We ran DFT (r2SCAN) on a neutral N vacancy defect in strontium iron nitride Sr₃FeN₃ in P6₃/m, hexagonal (28-atom cell, from the pure elements) and found that its formation energy is 2.44 eV.